Simulation summary

formula	system	functional	remark	result
the reaction CHCHCCHO* → CHCHCCO* + H* on Rh(100)	-	harmonic transition-state theory on optB88-vdW//rev-vdW-DF2	the same calculation in rev-vdW-DF2 missed its lab check on barriers	log10 k_fwd (s⁻¹) at 200 °C 6.5; log10 k_fwd (s⁻¹) at 300 °C 7.7; log10 k_fwd (s⁻¹) at 400 °C 8.6; log10 of the reverse rate coefficient in s⁻¹ per surface site at 300 °C, for unit coverages of the reacting species 7.2
reaction Ir(CH2CHCHCH2)(Cp)* + O* → Ir(CH2CHCHCH2)* + cyclo[CH(O)CHCHCHCH]* on Ir(211) precovered with 7.7 O per nm²	A = 1.82 nm²	harmonic transition-state theory on rev-vdW-DF2	this method missed its lab check on clean surfaces' barriers; the path's real top is probably higher; only an estimate, as no saddle converged; may be too fast, as any rise to the separated fragments isn't counted	base-10 logarithm of the per-site forward rate constant in s⁻¹ at 200 °C and unit coverages -17.9; base-10 logarithm of the per-site forward rate constant in s⁻¹ at 300 °C and unit coverages -12.4; base-10 logarithm of the per-site forward rate constant in s⁻¹ at 400 °C and unit coverages -8.5
the reaction Ru(C2H5)Cp(CO)2* + H* → RuCp(CO)2* + C2H6* on Ru(10-11)	-	harmonic transition-state theory on optB88-vdW//rev-vdW-DF2	the same calculation in rev-vdW-DF2 missed its lab check on barriers; the barrier may be far too high, as the path may not begin at the reactant's lowest pose	base-10 logarithm of the per-site forward rate constant in s⁻¹ at 200 °C and unit coverages -4.4; base-10 logarithm of the per-site forward rate constant in s⁻¹ at 300 °C and unit coverages -1.2; base-10 logarithm of the per-site forward rate constant in s⁻¹ at 400 °C and unit coverages 1.0; log10 of the reverse rate coefficient in s⁻¹ per surface site at 300 °C, for unit coverages of the reacting species -10.2
the reaction Zr(CH3CH(CH2)CH3)Cp2Cl* + H* → ZrCp2Cl* + CH3CH(CH3)CH3* on Al-terminated D023-ZrAl3(110)	-	harmonic transition-state theory on RPBE//rev-vdW-DF2	the saddle is only one stage's, and another may be higher; DFT didn't follow the whole path	base-10 logarithm of the per-site forward rate constant in s⁻¹ at 200 °C and unit coverages -1.7; base-10 logarithm of the per-site forward rate constant in s⁻¹ at 300 °C and unit coverages 0.9; base-10 logarithm of the per-site forward rate constant in s⁻¹ at 400 °C and unit coverages 2.7; log10 of the reverse rate coefficient in s⁻¹ per surface site at 300 °C, for unit coverages of the reacting species -8.4
reaction Mo(CH2CHCH2)Cp(CO)2* → Mo(cyclo[CCHCHCHCH])(CH2CHCH2)(CO)2* + H* on Mo(111)	-	harmonic transition-state theory on RPBE//rev-vdW-DF2	-	log10 k_fwd (s⁻¹) at 200 °C 7.2; log10 k_fwd (s⁻¹) at 300 °C 8.3; log10 k_fwd (s⁻¹) at 400 °C 9.0; log10 of the reverse rate coefficient in s⁻¹ per surface site at 300 °C, for unit coverages of the reacting species 4.5
AlH2(CH2CHCH2)* → AlH2* + CH2CHCH2* on Al-terminated NiAl(100)	-	harmonic transition-state theory on r²SCAN+rVV10//rev-vdW-DF2	the same calculation in rev-vdW-DF2 missed its lab check on barriers; the saddle has no imaginary mode on a rigid slab; the barrier may be too low, as DFT didn't follow the whole path	log10 k_fwd (s⁻¹) at 200 °C 9.6; log10 k_fwd (s⁻¹) at 300 °C 10.2; log10 k_fwd (s⁻¹) at 400 °C 10.6; log10 of the reverse rate coefficient in s⁻¹ per surface site at 300 °C, for unit coverages of the reacting species 6.1; log10 γ at 300 °C, γ = reaction probability per gas-surface collision 0.0
reaction H2* + I* → HI* + H* on Al-terminated θ-CuAl2(001) precovered with 6.8 I per nm²	A = 1.46 nm²	harmonic transition-state theory on r²SCAN+rVV10//rev-vdW-DF2	the same calculation in rev-vdW-DF2 missed its lab check on clean surfaces' barriers; the surface itself rearranges; the path may rise further; only an estimate, as no saddle converged	base-10 logarithm of the per-site forward rate constant in s⁻¹ at 200 °C and unit coverages 3.9; base-10 logarithm of the per-site forward rate constant in s⁻¹ at 300 °C and unit coverages 5.0; base-10 logarithm of the per-site forward rate constant in s⁻¹ at 400 °C and unit coverages 5.7; log10 of the reverse rate coefficient in s⁻¹ per surface site at 300 °C, for unit coverages of the reacting species 6.1
reaction CoCp(CO)2* → Co(CO)2* + (Cp)* on Si-terminated CoSi2(111) precovered with 2.0 (Cp) per nm²	A = 1.49 nm²	harmonic transition-state theory on rev-vdW-DF2	this method missed its lab check on clean surfaces' barriers; the layer rearranges into a higher form than its reference, and a lower one may exist; the search may have missed a lower arrangement of the layer; DFT didn't follow the whole path; may be too fast, as any rise to the separated fragments isn't counted	log10 k_fwd (s⁻¹) at 200 °C 0.4; log10 k_fwd (s⁻¹) at 300 °C 2.8; log10 k_fwd (s⁻¹) at 400 °C 4.4
reaction Ni(CH2CHCH2)(Cp)* → Ni(cyclo[CCHCHCHCH])(CH2CHCH2)* + H* on Ni/Si-terminated NiSi(111) precovered with 5.2 Cl per nm²	A = 1.16 nm²	harmonic transition-state theory on optB88-vdW//rev-vdW-DF2	the same calculation in rev-vdW-DF2 missed its lab check on clean surfaces' barriers; the layer rearranges into a higher form than its reference, and a lower one may exist; the search may have missed a lower arrangement of the layer; may be too fast, as any rise to the separated fragments isn't counted	log10 k_fwd (s⁻¹) at 200 °C 0.8; log10 k_fwd (s⁻¹) at 300 °C 2.7; log10 k_fwd (s⁻¹) at 400 °C 4.0; log₁₀ of the reaction probability per gas-surface collision at 300 °C, without blocking by the layer -7.1
reaction CH2C* → CH2* + C* on Al/Cu-terminated η2-CuAl(001) (axes b < c < a)	-	harmonic transition-state theory on rev-vdW-DF2	this method missed its lab check on barriers	log10 k_fwd (s⁻¹) at 200 °C -7.4; log10 k_fwd (s⁻¹) at 300 °C -3.9; log10 k_fwd (s⁻¹) at 400 °C -1.4; log10 of the reverse rate coefficient in s⁻¹ per surface site at 300 °C, for unit coverages of the reacting species -1.7
reaction Ru(chd)(CO)3* → Ru(chd)(CO)2* + CO* on Al-terminated RuAl(100) precovered with 14.9 Al per nm²	1.61 nm² cell, chd: 1,3-cyclohexadiene	harmonic transition-state theory on RPBE//rev-vdW-DF2	the surface itself rearranges; the saddle has no imaginary mode on a rigid slab; the layer is metastable; may be too fast, as any rise to the separated fragments isn't counted; the reactant is unbound in this method, so this means little	log10 k_fwd (s⁻¹) at 200 °C 5.1; log10 k_fwd (s⁻¹) at 300 °C 6.3; log10 k_fwd (s⁻¹) at 400 °C 7.2
SiH4(a) → SiH3(a) + H(a) on Si-terminated t-MoSi2(112) predosed to a coverage of 4.8 Cl atoms/nm²	A = 1.24 nm²	harmonic transition-state theory on optB88-vdW//rev-vdW-DF2	the same calculation in rev-vdW-DF2 missed its lab check on clean surfaces' barriers; the saddle has no imaginary mode on a rigid slab	log10 k_fwd (s⁻¹) at 200 °C 7.1; log10 k_fwd (s⁻¹) at 300 °C 7.7; log10 k_fwd (s⁻¹) at 400 °C 8.2